{"formula": "gaseous AlCl2(Me-amd)⁺", "case": "doublet, cation of: dichloro(N,N'-dimethylacetamidinato)aluminium", "xc": "ωB97X-D3(BJ)", "q_Hirshfeld(Al) [e]": 0.51, "Hirshfeld charge on each Cl atom [e]": -0.16, "Hirshfeld charge on the N,N'-dimethylacetamidinato ligand [e]": 0.81, "Hirshfeld spin population on the Al atom": 0.02, "Hirshfeld atomic spin population of each Cl": 0.00, "Hirshfeld spin population on the N,N'-dimethylacetamidinato ligand": 0.97}
{"formula": "a 5-atom Pt cluster on Si(111), with one CH3 on each top Si atom", "case": "lowest form found, unreacted with the surface", "xc": "GGA-PBEsol", "remark": "the same calculation in r2SCAN+rVV10 missed its lab check; a larger cell may hold a lower, longer shape; includes a reaction with the surface; rests on an intact structure that is metastable against reacting with the surface; a cluster changed between flat and heaped in this method; the flat form may be barely stable, or a saddle", "binding energy per atom relative to isolated adatoms (positive = bound) [eV]": -0.76, "single-atom removal energy, referenced to an isolated adatom on the surface [eV]": -0.14}
{"formula": "bare GaN(10-10) surface", "case": "Cl atom (in Cl3Hf; bonded to Hf) of the adsorbed product of the step HfCl4 → HfCl3* + Cl*, areal coverage of 1.01 per square nanometer", "xc": "PBEsol ΔSCF on r²SCAN+rVV10 geometries", "remark": "not checked against measurements; the product may have lower forms", "Cl 2p3/2 binding energy shift relative to Cl bonded to Hf in gas-phase HfCl4 [eV]": -1.83}
{"formula": "Cl/Si0.5Ge0.5(100)-(2×1) at a coverage of one Cl on each dimer atom", "case": "etch step (*Ge)SiCl3 → *GeCl + SiCl2(g) (SiCl2 leaving; once the site has reacted with 2 Cl2), at the Si that starts bonded to Cl at 2.07, Cl at 2.07, Cl at 2.08, Cl at 2.69 and Ge at 2.55 Å, whose 2.07 Å bond breaks, whose 2.55 Å bond breaks, 1.22 nm² cell", "xc": "transition-state theory on HSE06-D3(BJ)//r²SCAN+rVV10", "remark": "r2SCAN+rVV10 missed its lab check on barriers; includes the strain of a crowded layer; one random arrangement of the alloy", "log10(k/s⁻¹) for barrier crossing at 25 °C": -6.3, "log10(k/s⁻¹) for barrier crossing at 250 °C": 2.1, "log10(k/s⁻¹) for barrier crossing at 600 °C": 6.6}
{"formula": "H–N bond scission in adsorbed NH to give adatoms on Ir(111) precovered with NH at 7.8 nm⁻²", "case": "1.03 nm² of surface per periodic cell", "xc": "rev-vdW-DF2", "dTS(N-H), breaking bond [Å]": 1.41, "magnitude of the imaginary frequency at the transition state in the rigid-slab approximation [cm⁻¹]": 1137, "net Bader charge of the adsorbate at the transition state [e]": -0.64, "ZPE correction to Ea,fwd [eV]": -0.17}
{"formula": "L12 LaSn3", "sg": "Pm-3m", "xc": "RPBE + Boltzmann transport with electron-phonon scattering", "remark": "the same calculation in r2SCAN missed its lab check on Hall coefficients for a constant mean free path; may not be converged", "ordinary Hall coefficient R0 in the weak-field limit at 295 K (negative for electron-like carriers) [×10⁻¹⁰ m³/C]": -0.050, "μ_Hall (T = 295 K, e-ph scattering only) [cm²/(V s)]": 0.21}
{"formula": "gas-phase reaction ZnH(OEt) → ZnH(OH) + C2H4", "xc": "r²SCAN-D4//PBE0-D3(BJ)", "remark": "not checked against measurements", "one-step enthalpy of the transition state relative to the reactants at 298 K [kJ mol⁻¹]": 238.7}
{"formula": "GaMe3 adsorbed on bare β-Mo2N(001)", "case": "associative (non-dissociative) adsorption at 0.69 nm⁻²", "xc": "rev-vdW-DF2", "remark": "the surface is metastable, as it has a lower form", "shortest Ga-Mo bond length between adsorbate and surface [Å]": 2.63}
{"formula": "cubic aluminium", "sg": "Fm-3m, #225", "case": "freestanding (111) thin film (t = 0.46 nm), 2 atomic layers thick, [1-21] transport direction, T = 300 K", "xc": "r²SCAN", "remark": "not checked against measurements", "conductance per unit width in the ballistic limit [G₀/nm]": 10.4, "conductance per unit cross-section in the ballistic limit [×10¹⁵ S/m²]": 1.74, "bulk-normalized ballistic conductance per area": 1.22, "σ/σ_bulk in the constant relaxation time approximation with τ = τ_bulk": 1.05}
{"formula": "O2 molecule at an interstitial site in amorphous InGaZnO with an In:Ga:Zn ratio of 1:2:1", "case": "at a site next to a void, relaxing in charge state 0 to triplet O2 with one O not bonded to any metal and the other bonded to Zn at 2.32 Å, Fermi level at the CBM, relative to O2 gas", "xc": "HISS", "remark": "a learned potential made the glass; not checked against measurements, and a related check on crystals missed; without dispersion; one site in one model", "defect formation energy, q = 0 [eV]": 1.52, "defect formation energy, q = -1 [eV]": 0.01, "defect formation energy, q = -2 [eV]": -0.84}
{"formula": "SiCl2I2 adsorbed on the Ni/Si-terminated NiSi(111) surface", "xc": "rev-vdW-DF2", "remark": "this method missed its lab check", "binding energy to the surface (negative if bound) [eV]": -0.68, "E_form using HCl, SiH4, HI and H2 gases as references [eV]": -3.54}
{"formula": "amorphous indium gallium zinc oxide with an atomic ratio of In:Ga:Zn = 4:2:3", "case": "O atom (bonded to 2 In and 1 Ga; 2.69 Å from the defect) at an O vacancy holding two H (charge 0; as two H on metals; the missing O was bonded to 3 In; nearest metals In at 1.9 Å, In at 2.2 Å, In at 2.3 Å, Zn at 2.9 Å and Zn at 3.2 Å)", "xc": "LAK on r²SCAN geometries", "remark": "such values missed their lab check; a learned potential made the glass", "oxygen-17 quadrupolar coupling C_Q [MHz]": 4.66}
{"formula": "cubic yttrium(III) oxide", "sg": "Ia-3, #206", "case": "Pd replacing Y (PdY), site 8a, first coordination shell 6 × O, average site–O distance 2.28 Å", "xc": "DD-RSH-CAM", "remark": "less sure for a partly filled d or f shell; the host's gap may be too wide", "ε(-/2-) − Ev [eV]": 4.81, "Ec − ε(-/2-) [eV]": 2.27, "ε(2-/3-) − Ev [eV]": 5.63, "Ec − ε(2-/3-) [eV]": 1.45}
{"formula": "amorphous Ta2O5 surface with an OH density of 4.7 nm⁻²", "case": "reaction O-H* + MoO2Cl2 → O-MoOCl2(OH)* at a full inhibitor layer of aniline (bound by aniline + OH* → C6H6N* + H2O; 3.9 per nm²), less one molecule per cell,, in-plane cell area 1.27 nm², pressure of the gas 10 Pa", "xc": "transition-state theory on HSE06-D3(BJ)//r²SCAN+rVV10", "remark": "not checked against measurements; an unconfirmed saddle; one patch of a glass that a learned potential made; the slab has a lower form; with estimated vibrations", "log10 of the first-order rate constant for reaction of the adsorbed species, in s⁻¹, at 400 °C": 3.8}
{"formula": "TiSi(210) surface reaction CH3NH* → CH2NH* + H* (Si-terminated slab, cell edges b < c < a)", "xc": "RPBE//rev-vdW-DF2", "remark": "not checked against measurements", "ΔE_rxn (species adsorbed separately) [eV]": 0.71}
{"formula": "amorphous In-Ga-Zn oxide (In:Ga:Zn = 3:2:1)", "case": "O atom (bonded to 1 In, 1 Ga and 1 Zn; 3.67 Å from the defect) at interstitial H (charge +1; as a hydroxyl; nearest metals In at 2.4 Å, In at 2.6 Å, Ga at 2.6 Å, Ga at 2.6 Å and Zn at 2.7 Å)", "xc": "r²SCAN", "remark": "not checked against measurements; a learned potential made the glass; without the cell's charged background, about 0.2 eV higher per unit of positive charge; with the core hole its sign may differ", "initial-state O 1s core-level binding energy shift relative to the O average in the defect-free film [eV]": 0.04, "change in the atom's initial-state O 1s binding energy on introducing the defect [eV]": 0.69}